A (101)-oriented film of ZnMo₂Ti₃ (parent-cubic {310} orientation, thickness of about 9 Å, with replacement of the outermost titanium by niobium) was studied in vdW-DF-cx, where its work function equals 3.23 eV. Within HSE06 hybrid DFT, a (100) slab of CuAg₃ [P4/nmm] (5.7 Å thick film) is found to have a density of states within about 0.2 eV of the Fermi level of 0.256 states/eV per atom.